Computed values

- rhombohedral rubidium rhodium selenide (RbRhSe2) (space group R3m, no. 160): vdW-DF2 hole eff. mass (directional harmonic avg.) 1.466 m₀
- tetragonal scandium molybdenum oxide (Sc2MoO6) (space group I-42m, no. 121): GGA-PBEsol hole eff. mass (directional harmonic avg.) 1.890 m₀, polycrystalline shear modulus in the Voigt-Reuss-Hill approximation 54.87 GPa, VRH Young's modulus 147.4 GPa, c11 196.2 GPa, c12 150.9 GPa
- rhombohedral silver barium thallium iodide (AgBa2TlI6) (space group R3, no. 146): GGA-PBEsol hole eff. mass (directional harmonic avg.) 0.800 m₀, polycrystalline shear modulus in the Voigt-Reuss-Hill approximation 3.51 GPa, VRH Young's modulus 9.90 GPa, c11 24.35 GPa, c12 18.09 GPa
- Hf2TiRu3Fe3Si3 (space group Imm2): r²SCAN hole eff. mass (directional harmonic avg.) 0.278 m₀